Simulation summary

Compound  Space group  Case  Method  Result
Mg3Zr5  R-3m  no spin  DFT (r2SCAN)  volume per atom 22.6 Å³/atom
orthorhombic CrO<sub>4</sub>V  No. 63  gap: HSE06, wavelength: 193, period: 100, width: 30, height: 300  Meep, on r2SCAN+U with the gap of HSE06  wire-grid transmission for the passed polarisation at 193 nm 6 %